1. TaPt<sub>3</sub> in Fm-3m: MACE-MPA-0 (machine-learned potential) lowest optical phonon at the zone centre (negative if imaginary) 62.39 cm⁻¹
2. MnNi<sub>2</sub>Al<sub>4</sub> in R-3m, lattice fixed to that of MnPt<sub>2</sub>Al<sub>4</sub>: GGA-PBEsol mean distance to the nearest neighbour 2.535 Å, mean distance from the Ni site to its 11 nearest neighbours 2.662 Å
3. C<sub>14</sub>H<sub>4</sub>S<sub>12</sub> in P-1, P = 6 GPa: HISS theoretical smallest direct gap 1.846 eV
4. BaSr<sub>2</sub>Ag<sub>4</sub> in Immm: PET-OMat-S (machine-learned potential) lowest optical phonon at the zone centre (negative if imaginary) 44.02 cm⁻¹